Q: What does r2SCAN meta-GGA give for hexagonal Co$_3$Fe$_2$Zr (P6/mmm)?
A: The total magnetic moment per atom is 1.55 μB/atom.

Task: estimate the DFT (PBE) result for U4As3 (I-43d).
Answer: total magnetic moment per atom 1.53 μB/atom

Task: estimate the HSEsol result for Cs2PdBr5 (P4/mmm).
Answer: total magnetic moment per atom 0.00 μB/atom

Task: estimate the r2SCAN meta-GGA result for monoclinic Sn$_2$K$_2$S$_5$ (C2/c).
Answer: total magnetic moment per atom 0.00 μB/atom

Q: What does r2SCAN meta-GGA give for rhombohedral Ta$_3$GdC$_4$ (R$\bar{3}$m)?
A: The total magnetic moment per atom is 0.00 μB/atom.

Task: estimate the r2SCAN+rVV10 result for tetragonal ordered Hg$_{0.5}$Cd$_{0.25}$Zn$_{0.25}$Po (I$\bar{4}$2m).
Answer: total magnetic moment per atom 0.00 μB/atom

Q: What does r2SCAN+rVV10 give for InTeCl (Pnnm)?
A: The total magnetic moment per atom is 0.00 μB/atom.

Task: estimate the r2SCAN meta-GGA result for hexagonal GaMnNb (P$\bar{6}$2m).
Answer: total magnetic moment per atom 0.90 μB/atom